Calculated properties

Crystal; Symmetry; Method; E_form [eV per atom]
Ba4MnO6; I4/mmm; r²SCAN; -2.69